{"formula": "CdZnMg3O5", "sg": "P2/m", "xc": "DFT (PBE)", "density [g/cm³]": 5.210, "mean distance to the nearest neighbour [Å]": 2.146, "lattice constant a [Å]": 5.369, "lattice constant b [Å]": 3.090, "lattice constant c [Å]": 12.83, "β of the conventional cell [°]": 98.10}
{"formula": "zinc-blende germanium carbide", "sg": "F-43m", "xc": "DFT (PBE)", "density [g/cm³]": 5.715, "mean distance to the nearest neighbour [Å]": 1.999, "mean distance from C to its 4 nearest neighbours [Å]": 1.999, "mean distance from Ge to its 4 nearest neighbours [Å]": 1.999}
{"formula": "VScZr5Te2", "sg": "Amm2", "xc": "r2SCAN meta-GGA", "density [g/cm³]": 6.847, "mean distance to the nearest neighbour [Å]": 2.844, "lattice constant a [Å]": 3.748, "lattice constant b [Å]": 13.51, "lattice constant c [Å]": 7.733, "mean distance from Zr to its 2 nearest neighbours [Å]": 2.863}
{"formula": "NiCoMg4", "sg": "C222", "xc": "DFT (PBEsol)", "density [g/cm³]": 3.581, "mean distance to the nearest neighbour [Å]": 2.614, "lattice constant a [Å]": 5.119, "lattice constant b [Å]": 8.892, "lattice constant c [Å]": 13.13, "mean distance from Ni to its 10 nearest neighbours [Å]": 2.629}
{"formula": "Ga4InAs4P", "sg": "I-4", "xc": "DFT (PBEsol)", "density [g/cm³]": 5.208, "mean distance to the nearest neighbour [Å]": 2.430, "lattice constant a [Å]": 9.002, "lattice constant c [Å]": 5.700, "mean distance from As to its 4 nearest neighbours [Å]": 2.492, "mean distance from P to its 4 nearest neighbours [Å]": 2.378}
{"formula": "Na4SeS5", "sg": "Cm", "xc": "r2SCAN meta-GGA", "density [g/cm³]": 2.550, "mean distance to the nearest neighbour [Å]": 2.459, "lattice constant a [Å]": 8.999, "lattice constant b [Å]": 6.997, "lattice constant c [Å]": 6.853, "β of the conventional cell [°]": 90.68}
{"formula": "Li3PSe3S", "sg": "Cm", "xc": "DFT (PBE)", "density [g/cm³]": 2.946, "mean distance to the nearest neighbour [Å]": 2.283, "lattice constant a [Å]": 8.290, "lattice constant b [Å]": 8.322, "lattice constant c [Å]": 6.633, "β of the conventional cell [°]": 127.8}
{"formula": "W5Na3", "sg": "R32", "xc": "DFT (PBE)", "density [g/cm³]": 10.93, "mean distance to the nearest neighbour [Å]": 2.610, "lattice constant a [Å]": 7.818, "lattice constant c [Å]": 8.511, "mean distance from Na to its 12 nearest neighbours [Å]": 3.075, "mean distance from W to its 12 nearest neighbours [Å]": 2.998}